Calculations on MnRhSn₄ [#97] with DFT (r2SCAN) yield a V_zz at the Mn nucleus of -2.45 ×10²¹ V/m², an asymmetry parameter η of the Mn EFG tensor of 0.00, a Mn quadrupolar coupling magnitude of 19.6 MHz, a highest Mn NQR frequency of 5.88 MHz, a V_zz at the Rh nucleus of -5.10 ×10²¹ V/m² and an asymmetry parameter η of the Rh EFG tensor of 0.00.
With DFT (r2SCAN), we obtain for Tl4As2O7 [P-3m1] a V_zz at the As nucleus of 17.2 ×10²¹ V/m², an asymmetry parameter η of the As EFG tensor of 0.00, an As quadrupolar coupling magnitude of 129 MHz and a highest As NQR frequency of 64.7 MHz.
With DFT (r2SCAN), we obtain for CaY₂Pd₂ [#127] a V_zz at the Ca nucleus of 2.06 ×10²¹ V/m², an asymmetry parameter η of the Ca EFG tensor of 0.00, a Ca quadrupolar coupling magnitude of 2.03 MHz, a highest Ca NQR frequency of 0.436 MHz, a V_zz at the Y nucleus of 5.16 ×10²¹ V/m² and an asymmetry parameter η of the Y EFG tensor of 0.07.
Calculations on SrYGa [#63] with DFT (r2SCAN) yield a V_zz at the Sr nucleus of 4.26 ×10²¹ V/m², an asymmetry parameter η of the Sr EFG tensor of 0.58, a Sr quadrupolar coupling magnitude of 31.4 MHz, a highest Sr NQR frequency of 5.09 MHz, a V_zz at the Y nucleus of 5.38 ×10²¹ V/m² and an asymmetry parameter η of the Y EFG tensor of 0.37.
With DFT (r2SCAN), we obtain for La₃InB [#221] a V_zz at the La nucleus of -22.8 ×10²¹ V/m², an asymmetry parameter η of the La EFG tensor of 0.00, a La quadrupolar coupling magnitude of 114 MHz, a highest La NQR frequency of 24.4 MHz, a V_zz at the In nucleus of 0.00 ×10²¹ V/m² and a V_zz at the B nucleus of 0.00 ×10²¹ V/m².
Calculations on Mg₃₀MnNbO₃₂ [#123] with r2SCAN+U yield a V_zz at the Mn nucleus of 0.61 ×10²¹ V/m², an asymmetry parameter η of the Mn EFG tensor of 0.00, a Mn quadrupolar coupling magnitude of 4.89 MHz, a highest Mn NQR frequency of 1.47 MHz, a V_zz at the Nb nucleus of 0.38 ×10²¹ V/m² and an asymmetry parameter η of the Nb EFG tensor of 0.00.
Calculations on V₆MoAl [#200] with DFT (r2SCAN) yield a V_zz at the V nucleus of -3.32 ×10²¹ V/m², an asymmetry parameter η of the V EFG tensor of 0.89, a V quadrupolar coupling magnitude of 4.18 MHz, a highest V NQR frequency of 0.818 MHz, a V_zz at the Mo nucleus of 0.00 ×10²¹ V/m² and a V_zz at the Al nucleus of 0.00 ×10²¹ V/m².
Calculations on Nb₄SiTe₄ [#55] with r2SCAN+rVV10 yield a V_zz at the Si nucleus of 3.14 ×10²¹ V/m² and an asymmetry parameter η of the Si EFG tensor of 0.08.
With DFT (r2SCAN), we obtain for La₂Pd₆Ge₃ [#189] a V_zz at the La nucleus of 0.96 ×10²¹ V/m², an asymmetry parameter η of the La EFG tensor of 0.00, a La quadrupolar coupling magnitude of 4.77 MHz, a highest La NQR frequency of 1.02 MHz, a V_zz at the Ge nucleus of -1.85 ×10²¹ V/m² and an asymmetry parameter η of the Ge EFG tensor of 0.28.
With DFT (r2SCAN), we obtain for CaMgS₂ [#166] a V_zz at the Ca nucleus of -0.42 ×10²¹ V/m², an asymmetry parameter η of the Ca EFG tensor of 0.00, a Ca quadrupolar coupling magnitude of 0.411 MHz, a highest Ca NQR frequency of 0.088 MHz, a V_zz at the Mg nucleus of 0.173 ×10²¹ V/m² and an asymmetry parameter η of the Mg EFG tensor of 0.00.
With DFT (r2SCAN), we obtain for Zr₃MnAl₃Ge₂ [#189] a V_zz at the Ge nucleus of -4.78 ×10²¹ V/m², an asymmetry parameter η of the Ge EFG tensor of 0.05, a Ge quadrupolar coupling magnitude of 22.6 MHz and a highest Ge NQR frequency of 3.77 MHz.
Calculations on Cr₃SCl₇ [#156] with r2SCAN+U+rVV10 yield a V_zz at the Cr nucleus of -0.63 ×10²¹ V/m², an asymmetry parameter η of the Cr EFG tensor of 0.14, a Cr quadrupolar coupling magnitude of 2.30 MHz, a highest Cr NQR frequency of 1.15 MHz, a V_zz at the S nucleus of -3.95 ×10²¹ V/m² and an asymmetry parameter η of the S EFG tensor of 0.00.
Calculations on MgTi₅Pd₆ [#71] with DFT (r2SCAN) yield a V_zz at the Mg nucleus of -0.35 ×10²¹ V/m², an asymmetry parameter η of the Mg EFG tensor of 0.37, a Mg quadrupolar coupling magnitude of 1.70 MHz and a highest Mg NQR frequency of 0.497 MHz.
With r2SCAN+U, we obtain for BaLa₂Cr₂TiO₉ [#65] a V_zz at the Ti nucleus of -1.43 ×10²¹ V/m², an asymmetry parameter η of the Ti EFG tensor of 0.24, a Ti quadrupolar coupling magnitude of 8.54 MHz and a highest Ti NQR frequency of 1.82 MHz.
With DFT (r2SCAN), we obtain for AgBi₂F₁₁ [#72] a V_zz at the Ag nucleus of 4.31 ×10²¹ V/m², an asymmetry parameter η of the Ag EFG tensor of 0.63, a V_zz at the Bi nucleus of 38.0 ×10²¹ V/m², an asymmetry parameter η of the Bi EFG tensor of 0.06, a Bi quadrupolar coupling magnitude of 388 MHz and a highest Bi NQR frequency of 64.6 MHz.
Calculations on InSn₄As₅ [#160] with r2SCAN+rVV10 yield a V_zz at the In nucleus of -4.49 ×10²¹ V/m², an asymmetry parameter η of the In EFG tensor of 0.00, an In quadrupolar coupling magnitude of 83.8 MHz and a highest In NQR frequency of 14.0 MHz.